Relaxed structures from a DFT study of B on Si's site at the Si core of the basal 90° Shockley partial in SiC (P63mc)

They can include metastable forms and reference structures, such as a clean host or a free molecule. Learned potentials proposed many of the starting structures, and made any amorphous part.

The defect in the dipole's cell (BC448Si447, charge +1), relaxed in r2SCAN:
896
Lattice="19.5304 -20.1947 -1.4829 17.7455 20.1947 1.5496 0 0 12.3107" pbc="T T T"
C 7.008 -2.98 -0.083
Si 5.33 -2.254 -0.098
C 19.106 -17.968 -0.007
Si 20.904 -17.344 -0.017
C 20.985 -15.45 0.002
C 15.695 -15.42 0.012
Si 17.469 -14.796 0.01
Si 22.778 -14.827 0.003
C 17.501 -12.905 0.023
C 22.816 -12.921 0.025
Si 15.739 -12.274 0.026
Si 21.044 -12.285 0.025
Si 26.39 -12.316 0.045
C 10.43 -10.417 0.029
C 15.737 -10.396 0.038
C 21.053 -10.39 0.039
C 26.399 -10.397 0.048
Si 13.964 -9.778 0.039
Si 19.273 -9.759 0.042
Si 24.62 -9.749 0.044
C 8.647 -7.954 0.006
Si 10.42 -7.358 0.039
C 31.811 -5.311 0.042
Si 6.933 -4.853 -0.031
Si 28.19 -4.588 0.049
C 33.741 -2.812 0.021
C 28.191 -2.633 0.039
Si 31.983 -2.146 0.022
C 13.941 -7.9 0.052
C 19.251 -7.862 0.055
C 24.617 -7.83 0.053
C 29.973 -7.825 0.054
Si 15.696 -7.258 0.058
Si 21.023 -7.231 0.056
Si 26.4 -7.181 0.055
C 10.411 -5.509 0.061
C 15.644 -5.375 0.077
C 20.971 -5.338 0.068
C 26.389 -5.257 0.061
Si 12.138 -4.819 0.081
Si 17.392 -4.728 0.077
Si 22.74 -4.694 0.068
C 12.083 -2.934 0.126
C 17.278 -2.835 0.093
C 22.63 -2.798 0.079
Si 15.481 -2.219 0.11
Si 20.8 -2.191 0.083
Si 26.299 -2.075 0.07
C 15.258 -0.334 0.136
C 20.599 -0.306 0.092
C 26.12 -0.183 0.089
Si 18.781 0.323 0.099
Si 24.164 0.39 0.087
Si 10.319 -2.408 0.154
Si 13.429 0.279 0.188
C 9.896 -0.575 0.451
C 8.307 -0.56 1.102
Si 7.888 -2.392 1.443
C 2.922 -0.318 1.429
C 29.651 -0.132 1.353
Si 4.755 0.292 1.376
C 4.936 2.183 1.438
Si 6.777 2.767 1.442
Si 18.249 -17.33 1.534
C 23.657 -15.472 1.538
C 18.33 -15.439 1.546
Si 20.113 -14.811 1.544
Si 7.766 -7.351 1.539
C 7.778 -5.496 1.522
C 4.432 -2.876 1.454
Si 2.708 -2.214 1.463
Si 29.229 -2.022 1.519
C 34.892 -0.29 1.546
Si 36.689 0.335 1.536
Si 31.457 0.4 1.513
C 6.82 4.676 1.496
Si 10.43 10.437 1.544
C 15.797 12.313 1.536
C 21.099 12.283 1.537
Si 17.583 12.933 1.533
Si 22.871 12.886 1.537
Si 12.241 12.977 1.535
C 17.64 14.826 1.515
C 22.906 14.763 1.515
Si 14.099 15.485 1.519
Si 19.432 15.452 1.508
C 19.549 17.35 1.48
Si 17.806 17.996 1.488
Si 14.84 -14.77 1.552
C 14.86 -12.891 1.564
C 20.152 -12.912 1.561
C 25.489 -12.946 1.577
Si 13.095 -12.27 1.565
Si 18.385 -12.28 1.564
Si 23.713 -12.296 1.568
C 13.089 -10.406 1.575
C 18.389 -10.392 1.578
C 23.726 -10.389 1.58
Si 11.314 -9.807 1.571
Si 16.614 -9.764 1.58
Si 21.944 -9.754 1.581
Si 27.292 -9.749 1.59
C 11.302 -7.947 1.579
C 16.588 -7.875 1.594
C 21.93 -7.848 1.592
C 27.297 -7.819 1.592
Si 13.053 -7.298 1.593
Si 18.352 -7.243 1.596
Si 23.709 -7.209 1.593
Si 29.081 -7.175 1.592
C 13.019 -5.425 1.616
C 18.296 -5.355 1.611
C 23.672 -5.305 1.601
C 29.097 -5.241 1.586
Si 9.541 -4.918 1.602
Si 14.751 -4.752 1.621
Si 20.054 -4.715 1.609
Si 30.925 -4.656 1.579
Si 25.454 -4.639 1.598
C 14.651 -2.86 1.648
C 19.938 -2.822 1.619
C 25.378 -2.727 1.602
C 31.004 -2.749 1.562
Si 18.127 -2.203 1.63
Si 23.513 -2.158 1.61
Si 34.672 -2.185 1.557
C 17.929 -0.317 1.638
C 23.3 -0.275 1.613
Si 21.458 0.341 1.615
C 10.511 2.085 1.646
C 15.944 2.202 1.634
C 21.266 2.228 1.609
C 31.605 2.284 1.552
C 26.449 2.385 1.613
Si 12.305 2.769 1.64
Si 17.705 2.838 1.618
Si 23.001 2.875 1.606
Si 33.375 2.891 1.551
Si 28.193 2.989 1.554
C 12.239 4.673 1.598
C 17.619 4.726 1.595
C 22.93 4.757 1.588
C 28.192 4.846 1.555
Si 8.627 5.286 1.56
Si 14.022 5.332 1.595
Si 19.382 5.366 1.589
Si 24.67 5.429 1.582
Si 29.952 5.451 1.567
C 8.637 7.219 1.554
C 13.993 7.241 1.574
C 19.342 7.257 1.573
C 24.647 7.297 1.574
C 29.956 7.318 1.575
Si 12.205 7.865 1.567
Si 17.56 7.881 1.571
Si 22.872 7.894 1.572
Si 28.183 7.922 1.574
C 12.207 9.78 1.551
C 17.551 9.772 1.555
C 22.858 9.764 1.56
Si 15.776 10.409 1.551
Si 21.089 10.397 1.554
Si 26.398 10.379 1.567
C 9.556 -3.088 1.665
Si 12.867 -2.26 1.673
Si 16.11 0.309 1.662
C 12.578 -0.378 1.754
Si 26.709 0.548 1.797
Si 10.705 0.185 1.888
Si 7.49 0.206 2.751
C 5.615 -0.361 2.885
Si 28.857 0.571 2.878
Si 6.933 -4.853 3.047
C 7.008 -2.98 2.995
Si 5.33 -2.254 2.98
Si 2.068 0.321 2.982
C 7.684 2.104 2.97
C 2.238 2.213 3
Si 4.055 2.826 2.987
Si 5.931 5.331 3.037
Si 22.067 15.422 3.046
C 16.894 17.363 3.035
C 19.096 -17.969 3.073
Si 20.899 -17.345 3.062
C 20.982 -15.451 3.08
C 15.69 -15.422 3.088
Si 17.465 -14.799 3.087
Si 22.776 -14.828 3.081
C 17.5 -12.906 3.101
C 22.815 -12.922 3.102
Si 15.739 -12.273 3.104
Si 21.043 -12.286 3.103
Si 26.389 -12.316 3.122
C 10.428 -10.42 3.107
C 15.737 -10.395 3.117
C 21.052 -10.39 3.116
C 26.399 -10.397 3.126
Si 13.963 -9.778 3.117
Si 19.273 -9.759 3.119
Si 24.62 -9.749 3.122
C 8.648 -7.954 3.084
C 13.941 -7.901 3.13
C 19.251 -7.862 3.132
C 24.617 -7.83 3.13
C 29.972 -7.825 3.132
Si 10.42 -7.358 3.117
Si 15.696 -7.258 3.136
Si 21.023 -7.231 3.133
Si 26.4 -7.178 3.13
C 10.412 -5.509 3.139
C 20.971 -5.338 3.144
C 26.386 -5.251 3.134
C 31.809 -5.313 3.12
Si 22.74 -4.694 3.141
Si 28.183 -4.572 3.113
C 22.631 -2.796 3.145
C 33.731 -2.809 3.098
C 28.178 -2.582 3.089
Si 31.967 -2.15 3.096
C 32.24 -0.262 3.064
Si 34.039 0.353 3.076
C 34.209 2.242 3.088
C 29.027 2.409 3.092
Si 9.545 2.692 3.138
Si 20.363 2.851 3.146
Si 25.575 2.973 3.137
Si 30.782 2.955 3.09
C 9.529 4.626 3.116
C 14.938 4.71 3.138
C 20.282 4.736 3.13
C 25.552 4.83 3.123
C 30.82 4.823 3.101
Si 11.322 5.297 3.128
Si 16.711 5.354 3.131
Si 22.035 5.382 3.124
Si 27.308 5.459 3.1
C 11.312 7.221 3.108
C 16.673 7.253 3.113
C 22 7.266 3.112
C 27.3 7.319 3.108
Si 9.531 7.865 3.093
Si 14.886 7.874 3.11
Si 20.222 7.884 3.11
Si 25.524 7.909 3.111
C 9.537 9.789 3.083
C 14.882 9.775 3.093
C 20.208 9.767 3.096
C 25.512 9.768 3.106
Si 13.105 10.418 3.088
Si 18.438 10.405 3.092
Si 23.739 10.384 3.097
C 13.125 12.332 3.076
C 18.455 12.301 3.075
C 23.739 12.257 3.08
Si 14.919 12.946 3.074
Si 20.233 12.919 3.072
C 14.973 14.842 3.06
C 20.285 14.808 3.052
Si 16.777 15.466 3.053
C 15.645 -5.375 3.155
Si 12.138 -4.819 3.159
Si 17.392 -4.728 3.153
C 12.083 -2.934 3.203
C 17.279 -2.835 3.169
Si 10.319 -2.408 3.232
Si 15.481 -2.219 3.187
Si 20.8 -2.189 3.153
Si 26.234 -2.077 3.158
C 15.258 -0.334 3.211
C 20.6 -0.303 3.153
Si 18.78 0.324 3.167
Si 24.063 0.369 3.19
C 13.248 2.171 3.19
C 18.614 2.215 3.157
C 23.875 2.258 3.151
Si 15.021 2.818 3.17
C 25.848 -0.225 3.261
Si 13.429 0.279 3.264
C 9.896 -0.575 3.528
C 8.308 -0.56 4.18
C 4.433 -2.876 4.532
Si 7.888 -2.392 4.52
Si 2.709 -2.214 4.541
C 2.925 -0.318 4.509
C 29.615 -0.196 4.477
Si 4.756 0.292 4.454
C 4.936 2.183 4.517
Si 6.778 2.767 4.52
Si 18.238 -17.332 4.613
C 23.656 -15.472 4.615
C 18.325 -15.441 4.624
Si 14.835 -14.773 4.629
Si 20.11 -14.812 4.622
C 14.858 -12.893 4.641
C 20.151 -12.913 4.638
Si 13.093 -12.272 4.643
Si 18.384 -12.282 4.642
Si 23.713 -12.296 4.645
Si 11.313 -9.809 4.649
Si 7.766 -7.352 4.617
C 7.778 -5.497 4.6
C 30.986 -2.757 4.639
Si 34.653 -2.183 4.637
Si 29.2 -2.055 4.611
C 34.845 -0.287 4.632
Si 36.667 0.336 4.618
Si 31.395 0.393 4.577
C 31.589 2.278 4.623
Si 33.362 2.887 4.626
Si 28.172 3.031 4.624
C 6.82 4.676 4.574
C 28.183 4.871 4.639
Si 8.627 5.286 4.638
Si 29.953 5.456 4.64
C 8.637 7.219 4.631
Si 12.205 7.865 4.645
Si 17.559 7.881 4.649
Si 22.872 7.893 4.65
C 12.207 9.78 4.629
C 17.551 9.772 4.634
C 22.858 9.764 4.638
Si 10.43 10.437 4.622
Si 15.776 10.409 4.63
Si 21.089 10.397 4.632
Si 26.398 10.378 4.644
C 15.797 12.313 4.616
C 21.099 12.283 4.614
Si 17.582 12.933 4.612
Si 22.871 12.886 4.614
Si 12.24 12.976 4.613
C 17.64 14.827 4.596
C 22.906 14.763 4.593
Si 14.097 15.486 4.597
Si 19.432 15.453 4.587
C 19.548 17.35 4.561
Si 17.805 17.996 4.57
C 17.997 19.893 4.559
C 25.488 -12.946 4.654
C 13.088 -10.407 4.654
C 18.389 -10.393 4.655
C 23.725 -10.39 4.657
Si 16.614 -9.763 4.658
Si 21.942 -9.756 4.658
Si 27.291 -9.749 4.667
C 11.301 -7.948 4.657
C 16.588 -7.874 4.672
C 21.927 -7.851 4.67
C 27.294 -7.819 4.669
Si 13.053 -7.298 4.671
Si 18.352 -7.242 4.674
Si 23.705 -7.214 4.67
Si 29.077 -7.172 4.667
C 13.019 -5.425 4.694
C 18.296 -5.354 4.688
C 23.663 -5.313 4.678
C 29.087 -5.232 4.659
Si 9.541 -4.919 4.679
Si 14.752 -4.752 4.698
Si 20.054 -4.714 4.685
Si 25.442 -4.656 4.676
Si 30.918 -4.659 4.656
C 9.556 -3.089 4.742
C 14.653 -2.859 4.725
C 19.938 -2.82 4.693
C 25.346 -2.756 4.686
Si 18.127 -2.201 4.705
Si 23.483 -2.165 4.691
C 17.926 -0.316 4.711
C 23.207 -0.284 4.706
Si 16.109 0.309 4.737
Si 21.409 0.339 4.702
C 10.511 2.085 4.723
C 15.942 2.202 4.711
C 21.253 2.229 4.69
C 26.433 2.395 4.676
Si 12.306 2.769 4.718
Si 17.703 2.838 4.695
Si 22.987 2.88 4.68
C 12.239 4.673 4.676
C 17.618 4.726 4.673
C 22.927 4.76 4.668
Si 14.022 5.332 4.672
Si 19.381 5.366 4.666
Si 24.669 5.429 4.661
C 13.993 7.241 4.651
C 19.342 7.258 4.651
C 24.648 7.296 4.654
C 29.957 7.321 4.652
Si 28.182 7.918 4.651
Si 12.868 -2.26 4.751
C 12.58 -0.378 4.832
Si 26.611 0.549 4.835
Si 10.706 0.185 4.966
Si 7.491 0.206 5.828
Si 28.759 0.563 5.94
C 5.617 -0.361 5.962
C 7.685 2.104 6.048
C 19.094 -17.969 6.147
Si 20.898 -17.346 6.138
Si 6.933 -4.854 6.124
C 7.009 -2.98 6.073
Si 5.331 -2.254 6.058
Si 2.066 0.321 6.057
C 2.236 2.212 6.077
C 29.008 2.39 6.15
Si 4.054 2.825 6.064
Si 5.93 5.331 6.114
Si 20.233 12.919 6.15
C 14.968 14.847 6.141
C 20.286 14.808 6.13
Si 22.068 15.422 6.124
Si 16.772 15.468 6.132
C 16.881 17.368 6.115
C 20.981 -15.452 6.157
C 15.684 -15.423 6.167
Si 17.462 -14.8 6.166
Si 22.776 -14.828 6.158
C 17.499 -12.907 6.179
C 22.814 -12.922 6.18
Si 15.738 -12.273 6.182
Si 21.042 -12.287 6.18
Si 26.389 -12.316 6.2
C 10.429 -10.422 6.186
C 15.736 -10.396 6.194
C 21.052 -10.391 6.194
C 26.399 -10.397 6.203
Si 13.963 -9.778 6.195
Si 19.272 -9.76 6.197
Si 24.618 -9.751 6.199
C 8.648 -7.955 6.162
C 13.941 -7.901 6.208
C 19.25 -7.863 6.21
C 24.613 -7.833 6.208
C 29.968 -7.82 6.21
Si 10.42 -7.358 6.194
Si 15.696 -7.258 6.214
Si 21.021 -7.233 6.211
Si 26.396 -7.185 6.209
C 10.412 -5.51 6.216
C 15.645 -5.374 6.233
C 20.967 -5.34 6.222
C 26.377 -5.263 6.213
C 31.799 -5.305 6.202
Si 12.138 -4.819 6.236
Si 17.393 -4.727 6.231
Si 22.735 -4.699 6.221
Si 28.168 -4.584 6.194
C 17.281 -2.833 6.247
C 22.617 -2.803 6.229
C 33.705 -2.798 6.179
C 28.143 -2.607 6.175
Si 20.788 -2.188 6.235
Si 26.206 -2.115 6.226
Si 31.927 -2.145 6.181
C 20.564 -0.304 6.239
C 32.135 -0.249 6.172
Si 18.763 0.323 6.249
Si 33.988 0.359 6.17
C 18.607 2.215 6.236
C 34.189 2.243 6.169
C 23.869 2.261 6.228
Si 9.546 2.692 6.215
Si 15.022 2.818 6.248
Si 20.355 2.854 6.226
Si 25.574 2.969 6.201
Si 30.765 2.951 6.156
C 9.529 4.626 6.194
C 14.938 4.71 6.216
C 20.279 4.738 6.208
C 25.554 4.822 6.208
C 30.812 4.817 6.176
Si 11.322 5.297 6.206
Si 16.711 5.354 6.209
Si 22.031 5.384 6.203
Si 27.309 5.459 6.188
C 11.312 7.221 6.185
C 16.673 7.253 6.191
C 21.999 7.267 6.191
C 27.299 7.317 6.192
Si 9.531 7.865 6.171
Si 14.885 7.874 6.188
Si 20.221 7.884 6.188
Si 25.524 7.91 6.191
C 9.537 9.789 6.16
C 14.882 9.775 6.172
C 20.208 9.767 6.173
C 25.513 9.769 6.184
Si 13.104 10.419 6.167
Si 18.438 10.405 6.17
Si 23.739 10.384 6.175
C 13.123 12.335 6.156
C 18.456 12.301 6.153
C 23.739 12.257 6.158
Si 14.917 12.948 6.153
C 12.084 -2.934 6.281
Si 10.319 -2.408 6.309
Si 15.483 -2.218 6.265
C 15.261 -0.333 6.29
C 25.777 -0.249 6.289
Si 13.43 0.279 6.343
Si 23.979 0.372 6.253
C 13.248 2.171 6.268
C 9.897 -0.575 6.606
C 8.309 -0.56 7.257
Si 4.756 0.292 7.53
C 4.433 -2.876 7.609
Si 7.889 -2.392 7.598
Si 2.709 -2.214 7.617
C 2.926 -0.318 7.583
C 4.936 2.183 7.593
Si 6.778 2.767 7.597
C 19.545 17.351 7.637
Si 17.801 17.997 7.646
C 17.992 19.893 7.632
Si 18.24 -17.331 7.688
C 23.656 -15.472 7.692
C 18.325 -15.44 7.701
Si 14.837 -14.771 7.711
Si 20.11 -14.812 7.699
C 14.859 -12.892 7.719
C 20.151 -12.913 7.716
C 25.488 -12.946 7.732
Si 13.093 -12.273 7.722
Si 18.384 -12.281 7.72
Si 23.713 -12.297 7.723
C 13.088 -10.408 7.73
C 18.389 -10.393 7.733
C 23.725 -10.39 7.735
Si 11.314 -9.808 7.727
Si 16.614 -9.764 7.736
Si 21.942 -9.757 7.736
Si 27.291 -9.749 7.746
C 11.302 -7.947 7.734
C 21.926 -7.852 7.747
C 27.293 -7.819 7.748
Si 7.767 -7.352 7.694
Si 13.054 -7.298 7.748
Si 23.704 -7.216 7.749
Si 29.074 -7.17 7.748
C 7.779 -5.497 7.678
C 29.077 -5.227 7.743
Si 30.901 -4.644 7.735
C 30.941 -2.722 7.723
Si 34.649 -2.181 7.711
Si 29.115 -2.054 7.728
C 34.843 -0.287 7.697
C 29.264 -0.152 7.706
Si 36.666 0.336 7.688
Si 31.298 0.435 7.701
C 31.557 2.292 7.709
Si 33.35 2.888 7.707
Si 28.2 2.989 7.721
C 6.82 4.676 7.651
C 22.924 4.762 7.745
C 28.183 4.838 7.724
Si 8.628 5.286 7.715
Si 19.381 5.366 7.746
Si 24.666 5.431 7.74
Si 29.952 5.445 7.722
C 8.637 7.219 7.709
C 13.993 7.241 7.729
C 19.342 7.258 7.729
C 24.647 7.296 7.731
C 29.955 7.313 7.73
Si 12.204 7.865 7.722
Si 17.559 7.881 7.727
Si 22.871 7.894 7.728
Si 28.182 7.916 7.732
C 12.206 9.781 7.707
C 17.55 9.772 7.711
C 22.858 9.764 7.715
Si 10.428 10.44 7.699
Si 15.776 10.41 7.708
Si 21.089 10.397 7.71
Si 26.398 10.378 7.722
C 15.797 12.314 7.693
C 21.099 12.283 7.692
Si 17.582 12.934 7.689
Si 22.871 12.886 7.692
Si 12.236 12.981 7.693
C 17.639 14.828 7.673
C 22.907 14.762 7.67
Si 14.086 15.493 7.676
Si 19.431 15.453 7.665
C 16.588 -7.875 7.75
Si 18.352 -7.242 7.752
C 13.019 -5.425 7.771
C 18.296 -5.354 7.767
C 23.661 -5.315 7.758
Si 9.541 -4.919 7.757
Si 14.752 -4.752 7.776
Si 20.054 -4.714 7.766
Si 25.439 -4.663 7.757
C 9.556 -3.089 7.82
C 14.653 -2.859 7.803
C 19.938 -2.819 7.779
C 25.34 -2.764 7.766
Si 12.868 -2.26 7.829
Si 18.127 -2.201 7.787
Si 23.472 -2.167 7.771
C 17.926 -0.315 7.799
C 23.171 -0.285 7.782
Si 16.109 0.309 7.82
Si 21.388 0.337 7.78
Si 26.398 0.525 7.795
C 10.512 2.085 7.801
C 15.942 2.202 7.791
C 21.248 2.23 7.767
C 26.457 2.338 7.753
Si 12.306 2.769 7.796
Si 17.703 2.838 7.775
Si 22.981 2.885 7.76
C 12.239 4.673 7.754
C 17.618 4.726 7.752
Si 14.022 5.332 7.75
C 12.58 -0.377 7.91
Si 10.706 0.185 8.044
Si 7.491 0.206 8.906
C 5.617 -0.361 9.039
Si 5.33 -2.254 9.135
Si 2.068 0.321 9.13
C 7.685 2.104 9.125
Si 4.055 2.825 9.141
C 19.1 -17.968 9.221
Si 20.901 -17.345 9.213
C 20.983 -15.451 9.234
C 15.692 -15.42 9.246
Si 17.467 -14.797 9.245
Si 22.777 -14.827 9.235
C 8.648 -7.954 9.239
Si 6.933 -4.854 9.202
C 7.009 -2.98 9.15
C 32.148 -0.251 9.223
Si 33.999 0.359 9.229
C 2.237 2.213 9.152
C 34.192 2.243 9.241
Si 5.931 5.331 9.191
Si 9.531 7.865 9.248
C 9.536 9.789 9.238
C 14.881 9.775 9.249
Si 13.104 10.419 9.244
Si 18.438 10.405 9.247
C 13.123 12.334 9.231
C 18.456 12.301 9.23
C 23.74 12.256 9.236
Si 14.916 12.949 9.229
Si 20.233 12.919 9.227
C 14.967 14.85 9.215
C 20.286 14.808 9.207
Si 22.068 15.422 9.201
Si 16.771 15.469 9.208
C 16.878 17.369 9.189
C 17.5 -12.906 9.257
C 22.815 -12.922 9.258
Si 15.738 -12.275 9.261
Si 21.043 -12.286 9.258
Si 26.389 -12.316 9.278
C 10.429 -10.42 9.262
C 15.736 -10.397 9.273
C 21.052 -10.391 9.272
C 26.399 -10.397 9.281
Si 13.963 -9.779 9.272
Si 19.273 -9.759 9.274
Si 24.619 -9.75 9.277
C 13.941 -7.901 9.285
C 19.251 -7.863 9.288
C 24.615 -7.831 9.286
C 29.97 -7.823 9.285
Si 10.42 -7.358 9.272
Si 15.696 -7.258 9.291
Si 21.022 -7.232 9.289
Si 26.398 -7.182 9.289
C 10.412 -5.509 9.294
C 15.645 -5.375 9.311
C 20.969 -5.338 9.302
C 26.38 -5.256 9.296
C 31.801 -5.304 9.271
Si 12.138 -4.819 9.314
Si 17.392 -4.727 9.31
Si 22.738 -4.697 9.303
Si 28.174 -4.578 9.294
C 17.28 -2.834 9.327
C 22.626 -2.798 9.318
C 33.709 -2.798 9.252
C 28.153 -2.588 9.3
Si 15.482 -2.219 9.343
Si 20.794 -2.188 9.32
Si 26.21 -2.111 9.303
Si 31.932 -2.145 9.253
C 20.585 -0.303 9.335
C 25.773 -0.254 9.3
Si 18.772 0.323 9.338
Si 23.99 0.369 9.308
C 13.248 2.171 9.347
C 18.611 2.215 9.317
C 23.873 2.259 9.293
C 29.021 2.407 9.276
Si 9.545 2.692 9.293
Si 15.021 2.818 9.327
Si 20.36 2.852 9.307
Si 25.578 2.97 9.303
Si 30.774 2.958 9.266
C 9.529 4.626 9.272
C 14.938 4.711 9.294
C 20.28 4.737 9.288
C 25.555 4.82 9.272
C 30.816 4.822 9.264
Si 11.321 5.297 9.284
Si 16.711 5.354 9.287
Si 22.033 5.383 9.283
Si 27.314 5.447 9.273
C 11.311 7.221 9.263
C 16.673 7.253 9.268
C 21.999 7.266 9.269
C 27.302 7.309 9.271
Si 14.885 7.874 9.265
Si 20.221 7.884 9.266
Si 25.526 7.906 9.269
C 20.208 9.767 9.251
C 25.514 9.766 9.261
Si 23.74 10.383 9.253
C 12.083 -2.934 9.358
Si 10.319 -2.408 9.387
C 15.259 -0.333 9.37
Si 13.429 0.279 9.421
Si 28.774 0.588 9.472
C 9.897 -0.575 9.684
C 8.308 -0.56 10.335
Si 4.756 0.292 10.607
C 4.433 -2.876 10.686
Si 7.888 -2.392 10.675
Si 2.709 -2.214 10.694
C 2.925 -0.318 10.66
Si 26.688 0.558 10.707
C 4.936 2.183 10.671
Si 6.778 2.767 10.674
C 6.82 4.676 10.728
C 17.639 14.827 10.748
C 22.907 14.762 10.748
Si 19.431 15.453 10.741
C 19.547 17.35 10.713
Si 17.803 17.997 10.72
C 17.997 19.893 10.701
Si 18.253 -17.329 10.767
C 23.657 -15.471 10.77
C 18.332 -15.438 10.779
Si 14.835 -14.78 10.788
Si 20.114 -14.81 10.777
C 14.855 -12.898 10.797
C 20.153 -12.912 10.794
C 25.489 -12.946 10.81
Si 13.093 -12.27 10.8
Si 18.386 -12.28 10.797
Si 23.713 -12.296 10.801
C 13.089 -10.406 10.808
C 18.389 -10.392 10.811
C 23.726 -10.389 10.813
Si 11.314 -9.807 10.804
Si 16.614 -9.763 10.813
Si 21.943 -9.755 10.813
Si 27.291 -9.75 10.823
C 11.302 -7.947 10.811
C 16.588 -7.874 10.828
C 21.929 -7.85 10.825
C 27.296 -7.82 10.826
Si 7.766 -7.351 10.772
Si 13.053 -7.298 10.826
Si 18.352 -7.243 10.83
Si 23.708 -7.211 10.827
Si 29.08 -7.175 10.824
C 7.778 -5.496 10.755
C 13.019 -5.425 10.849
C 18.296 -5.355 10.845
C 23.669 -5.309 10.838
C 29.094 -5.241 10.82
Si 9.541 -4.918 10.834
Si 20.054 -4.715 10.844
Si 30.92 -4.655 10.814
Si 25.449 -4.648 10.842
C 30.993 -2.749 10.805
Si 34.661 -2.183 10.784
C 34.866 -0.287 10.758
Si 36.677 0.335 10.757
Si 31.434 0.401 10.813
C 21.264 2.228 10.847
C 31.599 2.283 10.794
C 26.444 2.393 10.824
Si 22.998 2.878 10.841
Si 33.37 2.891 10.79
Si 28.192 2.995 10.825
C 12.239 4.673 10.831
C 17.618 4.726 10.83
C 22.93 4.757 10.822
C 28.191 4.847 10.821
Si 8.627 5.286 10.793
Si 14.022 5.332 10.828
Si 19.381 5.366 10.824
Si 24.672 5.424 10.819
Si 29.952 5.451 10.805
C 8.637 7.219 10.786
C 13.993 7.241 10.807
C 19.342 7.258 10.807
C 24.649 7.292 10.807
C 29.956 7.317 10.81
Si 12.205 7.865 10.8
Si 17.559 7.881 10.805
Si 22.872 7.892 10.805
Si 28.183 7.919 10.809
C 12.206 9.78 10.784
C 17.55 9.772 10.788
C 22.859 9.763 10.793
Si 10.429 10.438 10.776
Si 15.776 10.41 10.784
Si 21.09 10.396 10.787
Si 26.398 10.378 10.8
C 15.797 12.313 10.769
C 21.099 12.282 10.769
Si 17.583 12.933 10.766
Si 22.871 12.886 10.77
Si 12.237 12.981 10.766
Si 14.088 15.493 10.751
Si 14.752 -4.752 10.854
C 9.556 -3.089 10.898
C 14.652 -2.859 10.881
C 19.938 -2.821 10.857
C 25.367 -2.739 10.859
Si 12.867 -2.26 10.906
Si 18.127 -2.202 10.866
Si 23.503 -2.165 10.858
Si 29.216 -2.028 10.851
C 17.927 -0.317 10.878
C 23.272 -0.28 10.884
Si 16.109 0.309 10.899
Si 21.439 0.34 10.872
C 10.511 2.085 10.879
C 15.943 2.202 10.869
Si 12.305 2.769 10.874
Si 17.704 2.838 10.854
C 12.579 -0.378 10.988
C 29.629 -0.14 10.956
Si 10.705 0.185 11.122
Si 7.49 0.206 11.984
C 5.615 -0.36 12.118
Si 2.068 0.321 12.209
C 7.684 2.104 12.203
C 2.239 2.213 12.23
Si 4.055 2.826 12.219
C 32.293 -0.261 12.311
Si 34.064 0.352 12.315
B 29.288 0.632 12.318
C 29.021 2.231 12.335
C 34.216 2.243 12.322
Si 30.773 2.931 12.333
C 9.529 4.626 12.349
C 30.806 4.803 12.339
Si 5.931 5.331 12.269
Si 27.309 5.465 12.347
C 11.312 7.221 12.341
C 16.673 7.253 12.346
C 22 7.265 12.346
C 27.299 7.323 12.347
Si 9.531 7.865 12.326
Si 14.885 7.874 12.343
Si 20.222 7.884 12.343
Si 25.524 7.911 12.345
C 9.537 9.789 12.315
C 14.882 9.775 12.326
C 20.208 9.767 12.328
C 25.512 9.769 12.339
Si 13.104 10.419 12.32
Si 18.438 10.405 12.324
Si 23.739 10.385 12.33
C 13.123 12.335 12.307
C 18.456 12.301 12.307
C 23.739 12.257 12.313
Si 14.917 12.948 12.304
Si 20.233 12.919 12.304
C 14.97 14.846 12.289
C 20.286 14.808 12.284
Si 22.068 15.422 12.278
Si 16.774 15.467 12.284
C 16.886 17.366 12.264
C 13.248 2.171 12.424
C 18.615 2.215 12.393
C 23.894 2.261 12.377
Si 9.545 2.692 12.37
Si 15.021 2.818 12.404
Si 20.365 2.852 12.383
Si 25.594 2.962 12.377
C 14.938 4.711 12.372
C 20.282 4.736 12.364
C 25.559 4.823 12.358
Si 11.321 5.296 12.361
Si 16.711 5.354 12.365
Si 22.035 5.381 12.36
C 17.998 19.893 13.78
